Computed values

Task: estimate the r²SCAN+D4 result for monoclinic Zn₃CdO₂S₂ (C2, monoclinic) (+1% biaxial strain in the (001) plane).
Answer: ε∞ (isotropic average) 5.403 and zero-frequency electronic refractive index (directional average) 2.324

Task: estimate the GGA-PBEsol result for orthorhombic HgP₂ (Pna2₁, orthorhombic) (-0.75% uniaxial strain along [001]).
Answer: volume 22.5 Å3/atom

Q: What does optPBE-vdW give for Ba4AgZn (P4/mmm)?
A: The E_form is -0.21 eV per atom.

Task: estimate the DFT-LDA result for tetragonal ordered IrIn₀.₅Ga₀.₅ (P4/mmm, tetragonal).
Answer: near-Fermi-level density of states (DOS, window half-width ≈ 0.2 eV) 0.342 states/eV per atom and ⟨vF⟩ 7.066 10⁵ m/s

Task: estimate the GGA-PBEsol result for MgZn4SeTe4 (Imm2) (-1.2% uniaxial strain along [001]).
Answer: volume 27.7 Å3/atom

Task: estimate the MS1 result for cubic CsKRbIrH₆ (F-43m, cubic).
Answer: E_form -0.38 eV per atom

Task: estimate the r²SCAN result for elpasolite Cs₂LiLaCl₆.
Answer: volume 30.7 Å3/atom

Task: estimate the PET-OMAD-S (machine-learned potential) result for orthorhombic MgHgBeS₃ (Imm2, orthorhombic) (-3% biaxial strain in the (001) plane).
Answer: volume 19.6 Å3/atom

Q: What does PBEsol+DMFT give for MnRuP4 (P2/m) (on the lattice of MnRuAs4)?
A: The calculated E_gap is 0.00 eV.

Q: What does GGA-PBEsol give for rhombohedral Pb₇S₂Se₂Te₃ (R-3m, rhombohedral) (remark: without LO-TO splitting)?
A: The highest phonon wavenumber at q = 0 (without LO–TO splitting) is 211 cm-1.

Q: What does HSE give for hexagonal ordered Si₀.₅Ge₀.₅ (P-6m2, hexagonal) (+0.5% biaxial strain in the (0001) plane)?
A: The volume is 21.5 Å3/atom.

Q: What does DFT-LDA give for tetragonal ZrNi₂Si₂ (I4/mmm, tetragonal) (remark: without LO-TO splitting)?
A: The highest phonon wavenumber at q = 0 (without LO–TO splitting) is 511 cm-1.

Q: What does r²SCAN give for rhombohedral Sr₂SbI (R-3m, rhombohedral)?
A: The volume is 40.3 Å3/atom.

Q: What does PET-MAD-S 1.6 (machine-learned potential) give for SnSi11 (P3m1)?
A: The lowest zone-centre optic mode frequency (negative when imaginary) is 51.10 cm-1, the average lattice thermal conductivity at room temperature is 49.53 W m-1 K-1, the lattice contribution to the thermal conductivity normal to the c axis at room temperature is 66.38 W m-1 K-1, the lattice thermal conductivity in the c direction at room temperature is 15.85 W m-1 K-1 and the average lattice thermal conductivity of the isotopically pure crystal at room temperature is 54.08 W m-1 K-1.

Q: What does OFR2 give for hexagonal ScZn₂ (P6/mmm, hexagonal)?
A: The near-Fermi-level density of states (DOS, window half-width ≈ 0.2 eV) is 0.631 states/eV per atom and the ⟨vF⟩ is 5.036 10⁵ m/s.

Q: What does GGA-PBEsol give for hexagonal Ni₂GaGe (P6₃/mmc, hexagonal)?
A: The resistivity ρ at 300 K is 13.6 μΩ-cm.

Q: What does HSE give for MnZn12 (Im-3)?
A: The near-Fermi-level density of states (DOS, window half-width ≈ 0.4 eV) is 0.302 states/eV per atom, the near-EF spin polarization is -4.69 % and the max. atomic spin moment ms is 4.179 μB.

Task: estimate the HSEsol result for trigonal Cu₂GaAlO₄ (P-3m1, trigonal) (at 12 GPa).
Answer: calculated smallest direct gap 3.740 eV

Q: What does GGA-PBEsol give for rhombohedral Zr₃Nb₃Ir₂ (R32, rhombohedral)?
A: The resistivity ρ at 300 K is 34.0 μΩ-cm.

Task: estimate the GGA-PBEsol result for tetragonal Ga₂S₂Te (I4₁md, tetragonal) (+1.5% uniaxial strain along [100]).
Answer: volume 25.4 Å3/atom

Q: What does r²SCAN give for orthorhombic Hg₃MgS₂Se₂ (Cmm2, orthorhombic) (remark: without LO-TO splitting)?
A: The highest phonon wavenumber at q = 0 (without LO–TO splitting) is 329 cm-1.

Task: estimate the BEEF-vdW result for orthorhombic PdNi₂AgSn₂ (Cmmm, orthorhombic) (+2.4% biaxial strain in the (100) plane).
Answer: near-Fermi-level density of states (DOS, window half-width ≈ 0.2 eV) 0.557 states/eV per atom, strain energy per atom 7.293 meV/atom and mean in-plane normal stress in the tension-positive convention 2.786 GPa

Task: estimate the HSE result for trigonal BaGe₂Te₃ (P-3m1, trigonal).
Answer: E_form -0.59 eV per atom

Q: What does DFT-LDA give for hexagonal Ca₂AuCuP₂ (P-6m2, hexagonal)?
A: The volume is 18.7 Å3/atom.